Relaxed structures from a DFT study of interstitial F at the C core of the 90° Shockley partial in SiC (F-43m)

They can include metastable forms and reference structures, such as a clean host or a free molecule. Learned potentials proposed many of the starting structures, and made any amorphous part.

The defect in the dipole's cell (C288FSi288, charge +1), relaxed in r2SCAN:
577
Lattice="15.0888 -15.1411 0.0158 16.9147 15.1411 -0.0209 0 0 12.3218" pbc="T T T"
Si 15.61 -7.252 0.006
Si 20.905 -7.258 0.005
C 15.643 -5.362 0.009
C 20.924 -5.383 0.013
Si 22.695 -4.79 0.028
Si 6.6 -4.693 0.004
Si 17.43 -4.735 0.01
C 22.754 -2.901 0.03
C 6.524 -2.804 0.001
C 12.194 -2.82 0.003
C 17.539 -2.845 0.014
Si 2.875 -2.197 0.005
Si 14.032 -2.194 0.01
Si 19.338 -2.226 0.012
C 2.622 -0.31 0.03
C 14.304 -0.31 0.015
Si 0.822 0.322 0.003
Si 16.107 0.324 0.011
Si 6.056 0.359 0.015
C 16.286 2.213 0.009
C 11.074 2.348 -0.005
Si 18.087 2.839 0.009
Si 23.54 2.828 -0.001
Si 12.825 2.904 0.002
C 18.158 4.73 0.005
C 23.548 4.722 -0.008
C 12.866 4.773 0.001
Si 19.954 5.349 0.005
Si 14.628 5.384 0.002
C 9.337 7.247 0
C 19.968 7.248 -0.002
C 14.631 7.264 -0.001
Si 11.096 7.866 0.016
Si 16.397 7.891 -0.004
Si 21.755 7.889 -0.004
C 11.067 9.739 0.038
C 16.357 9.778 -0.012
C 21.73 9.789 -0.012
Si 12.819 10.364 -0.006
Si 18.125 10.409 -0.014
Si 24.52 -2.31 0.139
Si 10.917 0.503 0.141
C 25.114 -0.497 0.435
Si 8.817 0.504 1.167
C 26.619 -0.486 1.255
C 9.41 -2.73 1.447
C 13.054 -12.933 1.535
Si 14.82 -12.294 1.543
C 14.74 -10.405 1.543
C 20.033 -10.37 1.53
Si 11.139 -9.791 1.539
Si 16.509 -9.772 1.545
C 11.132 -7.879 1.539
C 16.491 -7.885 1.545
C 21.775 -7.884 1.541
Si 18.261 -7.253 1.547
Si 7.545 -7.223 1.549
Si 12.931 -7.248 1.544
C 18.291 -5.369 1.55
C 7.549 -5.295 1.54
C 12.964 -5.349 1.546
Si 9.367 -4.656 1.504
Si 14.768 -4.727 1.548
C 3.824 -2.816 1.548
Si 26.952 -2.317 1.54
Si 16.693 -2.204 1.55
Si 11.338 -2.148 1.528
C 22.273 -0.369 1.547
C 16.962 -0.318 1.549
Si 18.8 0.305 1.543
Si 30.172 0.314 1.506
Si 23.995 0.382 1.505
C 3.266 2.226 1.529
C 13.65 2.226 1.544
C 18.976 2.193 1.546
C 24.378 2.201 1.548
C 8.452 2.317 1.466
Si 26.284 2.757 1.51
Si 4.987 2.901 1.514
Si 10.202 2.946 1.526
Si 15.427 2.854 1.548
C 15.495 4.743 1.544
C 20.856 4.7 1.546
C 26.252 4.684 1.519
C 10.221 4.794 1.538
Si 6.698 5.398 1.509
Si 11.989 5.382 1.54
Si 17.275 5.369 1.543
C 11.987 7.243 1.544
C 17.288 7.26 1.538
C 22.668 7.255 1.539
Si 13.743 7.878 1.541
Si 19.07 7.889 1.536
C 13.706 9.757 1.539
C 19.038 9.785 1.529
Si 15.457 10.398 1.529
Si 20.819 10.429 1.528
C 15.363 12.285 1.516
Si 17.106 12.93 1.517
C 16.886 14.822 1.514
Si 23.543 -7.293 1.554
C 23.534 -5.437 1.567
Si 20.067 -4.756 1.554
Si 25.276 -4.813 1.625
C 20.163 -2.864 1.556
C 14.877 -2.834 1.553
Si 21.949 -2.274 1.572
Si 5.61 -2.146 1.563
C 5.341 -0.26 1.61
C 11.761 -0.297 1.592
Si 3.489 0.341 1.559
Si 13.504 0.333 1.565
Si 20.808 2.793 1.551
Si 22.657 5.337 1.553
C 25.23 -2.943 1.725
C 9.096 -0.278 2.893
F 24.698 0.03 2.906
Si 8.602 -2.103 3.019
C 29.263 -0.333 3.009
Si 27.371 0.257 2.963
C 27.227 2.16 3.04
Si 29.031 2.819 3.044
Si 7.581 2.941 3.014
C 7.58 4.794 3.042
Si 14.457 12.92 3.049
C 15.72 -12.928 3.079
Si 17.47 -12.289 3.087
C 12.048 -10.422 3.077
C 17.396 -10.406 3.084
Si 13.835 -9.783 3.081
Si 19.151 -9.767 3.08
C 8.443 -7.88 3.085
C 13.82 -7.888 3.082
C 19.128 -7.894 3.085
Si 15.604 -7.259 3.084
Si 20.891 -7.284 3.085
Si 10.237 -7.225 3.076
C 15.638 -5.368 3.086
C 20.895 -5.422 3.097
C 10.255 -5.3 3.066
Si 22.66 -4.852 3.105
Si 12.078 -4.701 3.085
Si 17.421 -4.741 3.088
Si 6.651 -4.636 3.087
C 22.648 -3.005 3.128
C 17.525 -2.851 3.086
C 27.833 -2.893 3.094
C 12.163 -2.803 3.098
C 6.646 -2.671 3.087
Si 2.867 -2.201 3.081
Si 14.021 -2.188 3.094
Si 19.315 -2.236 3.091
C 2.629 -0.31 3.08
C 14.301 -0.305 3.117
C 19.623 -0.349 3.104
Si 21.465 0.237 3.128
Si 0.833 0.322 3.06
Si 10.867 0.348 3.093
Si 16.11 0.324 3.097
C 21.691 2.138 3.123
C 11.018 2.238 3.062
C 16.29 2.214 3.085
C 5.826 2.346 3.066
Si 18.091 2.839 3.085
Si 12.791 2.858 3.079
C 12.845 4.74 3.083
C 18.162 4.733 3.081
C 23.555 4.679 3.11
Si 25.357 5.338 3.07
Si 9.342 5.391 3.072
Si 14.616 5.368 3.084
Si 19.959 5.354 3.083
C 9.336 7.242 3.08
C 14.623 7.253 3.084
C 19.977 7.26 3.075
Si 11.105 7.834 3.087
Si 16.392 7.885 3.077
Si 21.77 7.906 3.076
C 11.089 9.681 3.103
C 16.354 9.773 3.071
C 21.761 9.827 3.068
Si 12.817 10.362 3.084
Si 18.121 10.405 3.067
C 18.023 12.294 3.056
Si 6.02 0.497 3.212
Si 23.541 2.759 3.151
Si 24.335 -2.387 3.378
Si 8.111 0.508 4.251
C 13.045 -12.936 4.603
Si 14.817 -12.3 4.616
C 14.734 -10.412 4.621
C 20.027 -10.374 4.63
Si 11.153 -9.776 4.618
Si 16.503 -9.781 4.624
C 11.138 -7.871 4.615
C 16.478 -7.897 4.625
C 21.769 -7.9 4.623
Si 18.244 -7.273 4.625
Si 23.538 -7.311 4.635
Si 7.543 -7.23 4.627
Si 12.934 -7.247 4.621
C 23.532 -5.463 4.646
C 12.966 -5.352 4.621
C 18.258 -5.399 4.63
C 7.548 -5.302 4.626
Si 20.022 -4.806 4.635
Si 9.363 -4.661 4.619
Si 14.768 -4.731 4.626
C 20.053 -2.941 4.64
C 3.807 -2.834 4.616
C 14.878 -2.841 4.628
C 9.402 -2.735 4.618
Si 26.948 -2.288 4.639
Si 16.688 -2.209 4.629
Si 5.576 -2.148 4.623
C 26.71 -0.394 4.597
C 16.946 -0.323 4.63
Si 3.425 0.331 4.639
Si 18.751 0.306 4.627
Si 30.175 0.313 4.551
C 3.256 2.223 4.616
C 13.638 2.225 4.625
C 18.956 2.198 4.628
C 8.441 2.317 4.55
Si 15.424 2.849 4.623
Si 20.78 2.809 4.636
Si 26.343 2.817 4.611
Si 4.981 2.901 4.617
Si 10.196 2.9 4.6
C 15.492 4.738 4.623
C 20.844 4.711 4.627
C 26.279 4.715 4.606
C 10.216 4.766 4.61
Si 22.649 5.338 4.634
Si 6.696 5.384 4.593
Si 11.982 5.372 4.627
Si 17.274 5.365 4.62
C 11.981 7.241 4.636
C 17.287 7.256 4.617
C 22.665 7.255 4.62
Si 13.74 7.876 4.626
Si 19.068 7.884 4.615
C 13.703 9.759 4.626
C 19.035 9.778 4.606
Si 15.458 10.4 4.61
Si 20.814 10.42 4.606
C 15.364 12.289 4.594
Si 17.111 12.931 4.593
C 16.901 14.823 4.571
Si 25.308 -4.906 4.669
C 25.318 -3.098 4.721
Si 21.793 -2.404 4.663
Si 11.293 -2.152 4.652
C 22.239 -0.592 4.68
C 5.168 -0.287 4.678
C 11.577 -0.268 4.697
Si 13.437 0.342 4.652
C 24.554 2.129 4.72
C 23.733 -0.943 4.828
Si 25.016 0.3 5.145
C 7.829 -0.286 5.961
C 10.269 -5.327 6.147
Si 24.287 -2.388 6.076
Si 8.319 -2.138 6.091
C 29.404 -0.332 6.113
Si 27.647 0.297 6.054
C 27.296 2.18 6.132
C 5.877 2.251 6.142
Si 29.068 2.848 6.134
Si 7.59 2.928 6.103
C 7.579 4.783 6.129
Si 25.353 5.334 6.149
C 16.36 9.777 6.15
C 21.73 9.787 6.149
Si 18.126 10.408 6.146
C 18.031 12.297 6.137
Si 14.478 12.916 6.137
C 15.712 -12.93 6.16
Si 17.462 -12.292 6.166
C 12.062 -10.404 6.159
C 17.391 -10.408 6.165
Si 13.844 -9.773 6.163
Si 19.142 -9.761 6.162
C 8.441 -7.882 6.168
C 13.82 -7.881 6.164
C 19.118 -7.896 6.166
Si 15.603 -7.258 6.167
Si 20.882 -7.296 6.165
Si 10.24 -7.237 6.157
C 15.631 -5.368 6.17
C 20.878 -5.443 6.172
Si 22.642 -4.886 6.189
Si 6.599 -4.695 6.165
Si 12.086 -4.714 6.161
Si 17.412 -4.746 6.172
C 22.609 -3.067 6.195
C 17.506 -2.855 6.178
C 27.834 -2.878 6.18
C 6.524 -2.805 6.162
C 12.191 -2.823 6.163
Si 2.877 -2.197 6.164
Si 14.027 -2.197 6.168
Si 19.291 -2.24 6.179
C 2.623 -0.311 6.186
C 14.294 -0.313 6.169
C 19.574 -0.35 6.163
Si 21.407 0.232 6.151
Si 0.824 0.32 6.153
Si 16.092 0.322 6.162
Si 6.055 0.357 6.175
C 21.675 2.135 6.162
C 16.28 2.211 6.166
C 11.074 2.347 6.156
Si 23.526 2.75 6.196
Si 18.08 2.84 6.165
Si 12.825 2.901 6.165
C 18.154 4.731 6.163
C 23.549 4.674 6.176
C 12.866 4.769 6.168
Si 9.344 5.38 6.15
Si 14.628 5.381 6.165
Si 19.949 5.352 6.164
C 9.337 7.235 6.161
C 19.966 7.25 6.158
C 14.632 7.262 6.164
Si 11.101 7.845 6.188
Si 16.398 7.889 6.157
Si 21.754 7.887 6.157
C 11.077 9.709 6.213
Si 12.816 10.37 6.171
Si 10.917 0.501 6.301
C 25.345 -0.016 7.101
Si 8.817 0.503 7.328
C 26.705 -0.341 7.533
C 9.409 -2.732 7.608
C 8.452 2.316 7.628
C 13.066 -12.927 7.692
Si 14.829 -12.291 7.701
C 14.742 -10.404 7.703
C 20.032 -10.374 7.691
Si 11.144 -9.791 7.701
Si 16.509 -9.774 7.705
C 11.131 -7.881 7.701
C 16.485 -7.889 7.706
C 21.773 -7.892 7.702
Si 18.253 -7.263 7.707
Si 23.546 -7.304 7.716
Si 7.544 -7.228 7.709
Si 12.93 -7.249 7.705
C 23.529 -5.454 7.725
C 12.96 -5.351 7.709
C 18.274 -5.382 7.711
C 7.548 -5.297 7.701
Si 20.044 -4.781 7.712
Si 25.251 -4.773 7.738
Si 9.366 -4.658 7.665
Si 14.763 -4.73 7.712
C 20.115 -2.891 7.718
C 3.825 -2.814 7.709
C 14.865 -2.838 7.718
Si 21.89 -2.337 7.725
Si 26.917 -2.271 7.695
Si 16.674 -2.208 7.717
Si 5.611 -2.145 7.724
Si 11.336 -2.149 7.69
C 22.175 -0.434 7.686
C 16.914 -0.32 7.711
Si 3.488 0.34 7.719
Si 13.502 0.33 7.727
Si 18.722 0.308 7.696
Si 30.215 0.323 7.66
C 3.264 2.224 7.689
C 13.649 2.223 7.707
C 18.955 2.196 7.706
Si 20.788 2.803 7.706
Si 26.318 2.756 7.687
Si 4.987 2.898 7.675
Si 10.203 2.946 7.689
Si 15.426 2.851 7.708
C 15.495 4.739 7.705
C 20.846 4.706 7.705
C 26.255 4.676 7.684
C 10.221 4.795 7.702
Si 22.651 5.329 7.712
Si 6.698 5.392 7.671
Si 11.989 5.383 7.709
Si 17.274 5.369 7.703
C 11.987 7.247 7.719
C 17.289 7.26 7.699
C 22.667 7.25 7.699
Si 13.745 7.878 7.705
Si 19.069 7.89 7.696
C 13.71 9.76 7.703
C 19.039 9.786 7.689
Si 15.463 10.398 7.69
Si 20.82 10.431 7.687
C 15.373 12.285 7.675
Si 17.117 12.93 7.676
C 16.91 14.822 7.67
C 25.164 -2.83 7.75
C 5.341 -0.259 7.771
C 11.759 -0.298 7.754
C 24.41 2.107 7.776
Si 23.859 0.218 8.156
C 9.096 -0.277 9.055
C 15.723 -12.926 9.242
Si 17.473 -12.288 9.249
C 12.061 -10.41 9.239
C 17.398 -10.404 9.245
Si 13.845 -9.774 9.243
Si 19.152 -9.766 9.242
C 8.443 -7.88 9.246
C 13.824 -7.883 9.244
C 19.129 -7.894 9.245
Si 15.607 -7.256 9.247
Si 20.892 -7.284 9.244
Si 10.238 -7.224 9.238
C 15.638 -5.367 9.249
C 10.255 -5.299 9.228
Si 12.078 -4.701 9.248
Si 6.651 -4.635 9.247
C 27.822 -2.871 9.225
C 6.646 -2.67 9.248
Si 2.87 -2.199 9.244
Si 8.602 -2.103 9.181
C 2.634 -0.309 9.243
C 19.54 -0.346 9.239
C 29.346 -0.324 9.171
Si 21.328 0.245 9.219
Si 0.841 0.324 9.225
Si 27.539 0.299 9.155
C 11.018 2.239 9.224
C 27.275 2.182 9.205
C 5.826 2.348 9.228
Si 18.083 2.842 9.247
Si 29.064 2.84 9.208
Si 7.582 2.944 9.177
Si 12.792 2.858 9.243
C 12.847 4.74 9.248
C 18.159 4.735 9.243
C 7.583 4.799 9.206
Si 25.36 5.338 9.232
Si 9.344 5.399 9.237
Si 14.618 5.367 9.245
Si 19.953 5.36 9.242
C 9.337 7.255 9.246
C 14.627 7.25 9.243
C 19.976 7.264 9.235
Si 11.095 7.875 9.246
Si 16.395 7.884 9.239
Si 21.768 7.911 9.233
C 16.357 9.772 9.231
C 21.76 9.831 9.227
Si 12.814 10.38 9.233
Si 18.124 10.405 9.228
C 18.027 12.295 9.219
Si 14.467 12.923 9.201
C 20.894 -5.425 9.252
Si 22.657 -4.858 9.261
Si 17.421 -4.741 9.252
C 22.658 -3.029 9.266
C 17.521 -2.852 9.254
C 12.16 -2.803 9.261
Si 14.017 -2.189 9.261
Si 19.306 -2.237 9.255
C 14.293 -0.306 9.285
Si 10.868 0.348 9.256
Si 16.096 0.325 9.267
C 21.671 2.139 9.259
C 16.285 2.213 9.25
Si 23.544 2.755 9.335
C 23.554 4.677 9.264
C 11.064 9.752 9.252
Si 24.322 -2.325 9.398
Si 6.019 0.498 9.374
C 23.806 -0.5 9.933
Si 8.111 0.51 10.412
C 22.296 -0.506 10.617
C 26.784 -0.363 10.658
Si 30.198 0.317 10.732
C 8.442 2.32 10.712
C 15.361 12.29 10.75
C 16.913 14.825 10.742
C 13.055 -12.931 10.772
Si 14.824 -12.294 10.782
C 14.741 -10.405 10.784
C 20.032 -10.366 10.791
Si 11.161 -9.767 10.78
Si 16.51 -9.773 10.786
C 11.143 -7.865 10.777
C 16.489 -7.887 10.787
C 21.777 -7.882 10.785
Si 18.258 -7.258 10.786
Si 23.544 -7.284 10.802
Si 7.544 -7.223 10.786
Si 12.938 -7.242 10.783
C 18.282 -5.379 10.791
C 23.539 -5.427 10.809
C 7.548 -5.298 10.786
C 12.97 -5.348 10.783
Si 20.053 -4.775 10.792
Si 25.289 -4.809 10.827
Si 9.364 -4.659 10.78
Si 14.772 -4.727 10.789
C 20.125 -2.898 10.796
C 3.807 -2.833 10.779
C 14.882 -2.839 10.793
C 9.402 -2.733 10.779
Si 21.891 -2.339 10.791
Si 26.959 -2.26 10.771
Si 11.293 -2.151 10.815
Si 16.694 -2.206 10.796
Si 5.576 -2.146 10.785
C 5.168 -0.285 10.841
C 16.947 -0.319 10.8
Si 3.425 0.333 10.804
Si 13.438 0.343 10.82
Si 18.749 0.312 10.791
C 3.258 2.227 10.78
C 13.639 2.225 10.788
C 18.955 2.201 10.788
Si 15.424 2.85 10.788
Si 20.776 2.816 10.785
Si 26.36 2.832 10.773
Si 4.983 2.907 10.78
Si 10.197 2.903 10.762
C 15.494 4.738 10.786
C 20.844 4.717 10.782
C 26.289 4.727 10.765
C 10.217 4.771 10.772
Si 6.701 5.397 10.756
Si 11.98 5.384 10.784
Si 17.275 5.366 10.784
Si 22.644 5.358 10.785
C 11.976 7.262 10.788
C 17.289 7.256 10.779
C 22.663 7.267 10.773
Si 13.741 7.879 10.78
Si 19.069 7.885 10.777
C 13.703 9.758 10.772
C 19.035 9.779 10.769
Si 15.457 10.4 10.767
Si 20.814 10.422 10.767
Si 17.111 12.931 10.755
C 25.27 -2.955 10.86
C 11.578 -0.267 10.861
C 24.579 2.161 10.859
Si 25.048 0.278 11.031
C 7.83 -0.285 12.122
Si 27.597 0.277 12.212
C 15.715 -12.926 12.326
Si 17.465 -12.286 12.33
C 12.061 -10.406 12.321
C 17.398 -10.398 12.327
Si 13.844 -9.772 12.325
Si 19.151 -9.745 12.324
C 8.445 -7.869 12.326
C 13.825 -7.879 12.325
C 19.137 -7.871 12.327
Si 10.244 -7.23 12.318
C 10.272 -5.322 12.308
Si 12.089 -4.71 12.323
C 27.834 -2.908 12.313
Si 8.319 -2.137 12.253
C 19.657 -0.341 12.298
C 29.379 -0.333 12.27
Si 21.518 0.262 12.252
C 21.7 2.162 12.301
C 27.282 2.171 12.297
C 5.878 2.254 12.304
Si 29.059 2.841 12.3
Si 7.591 2.932 12.263
C 7.581 4.789 12.29
Si 9.345 5.388 12.311
Si 25.359 5.354 12.306
C 18.027 12.298 12.3
Si 14.467 12.912 12.294
